Relaxed structures from a DFT study of the reaction Al(CH3)3* → Al(CH3)2* + CH3* on Mo(110) precovered with 8.0 Cl per nm²

They can include metastable forms and reference structures, such as a clean host or a free molecule. Learned potentials proposed many of the starting structures, and made any amorphous part.

A slab (Cl9Mo64), relaxed in rev-vdW-DF2 with the first 32 atoms held:
73
Lattice="10.9074 0 0 -3.6358 10.2836 0 0 0 25" pbc="T T F"
Mo 0 0 6
Mo 2.727 0 6
Mo 5.454 0 6
Mo 8.181 0 6
Mo -0.909 2.571 6
Mo 1.818 2.571 6
Mo 4.545 2.571 6
Mo 7.272 2.571 6
Mo -1.818 5.142 6
Mo 0.909 5.142 6
Mo 3.636 5.142 6
Mo 6.363 5.142 6
Mo -2.727 7.713 6
Mo 0 7.713 6
Mo 2.727 7.713 6
Mo 5.454 7.713 6
Mo 0.909 1.285 8.226
Mo 3.636 1.285 8.226
Mo 6.363 1.285 8.226
Mo 9.089 1.285 8.226
Mo 0 3.856 8.226
Mo 2.727 3.856 8.226
Mo 5.454 3.856 8.226
Mo 8.181 3.856 8.226
Mo -0.909 6.427 8.226
Mo 1.818 6.427 8.226
Mo 4.545 6.427 8.226
Mo 7.272 6.427 8.226
Mo -1.818 8.998 8.226
Mo 0.909 8.998 8.226
Mo 3.636 8.998 8.226
Mo 6.363 8.998 8.226
Mo -0.005 0.015 10.447
Mo 8.177 0.003 10.439
Mo 4.543 2.567 10.439
Mo 9.983 2.573 10.437
Mo 6.387 5.128 10.433
Mo 0.016 7.71 10.437
Mo 2.734 7.703 10.434
Mo -0.913 10.277 10.447
Mo 1.834 2.573 10.499
Mo 7.284 2.576 10.505
Mo 0.902 5.147 10.475
Mo 3.626 5.134 10.497
Mo 9.082 5.152 10.511
Mo -2.721 7.7 10.469
Mo 5.457 7.719 10.469
Mo 1.823 10.278 10.464
Mo 4.593 6.403 12.537
Mo 0.843 1.286 12.575
Mo 6.298 1.253 12.566
Mo 2.764 3.831 12.642
Mo -0.001 3.853 12.633
Mo -1.726 9.004 12.579
Mo 0.931 8.986 12.559
Mo 6.322 9.035 12.586
Mo 3.69 1.222 12.702
Mo 9.152 1.202 12.692
Mo 5.462 3.871 12.67
Mo 8.198 3.867 12.657
Mo 7.241 6.443 12.735
Mo -0.907 6.548 12.741
Mo 1.777 6.504 12.68
Mo 3.617 8.977 12.69
Cl 2.005 0.365 14.544
Cl 1.44 4.728 14.518
Cl 7.416 0.413 14.584
Cl 4.103 2.887 14.58
Cl 9.536 2.902 14.574
Cl 6.898 4.722 14.6
Cl 3.474 7.253 14.561
Cl 6.838 8.053 14.725
Cl -1.047 6.743 15.075
